Calculated properties

cotunnite-type CaH2 by PBEsol => energy relative to the rutile phase -158.2 meV per atom